First-principles data

| formula | space group | system | theory | smallest-magnitude principal component of the carbon-13 HFC tensor [MHz] | ¹³C hyperfine principal value A2 (intermediate in magnitude) [MHz] | principal ¹³C hyperfine coupling constant of largest magnitude [MHz] | core-polarization contribution to the ¹³C isotropic hyperfine coupling constant [MHz] |
|---|---|---|---|---|---|---|---|
| diamond (C) | - | Cu on a lattice site, charge -2, spin 1/2, about Cs symmetry, nucleus: C with 4 C at 1.53 to 1.55 Å, 3.97 Å from the atom with the most spin | DFT-HSE06 | 18.6 | 18.8 | 26.1 | -2.24 |
| 4H-SiC | P63mc | As on Si's site next to a vacancy of Si, 4H polytype, charge -1, spin 1, on the quasi-cubic site of Si and the quasi-cubic site of Si, about C1 symmetry, nucleus: C with 3 Si at 1.83 to 1.85 Å, 3.4 Å from the atom with the most spin | DFT-HSE06 | 33.9 | 34.8 | 120 | -32.7 |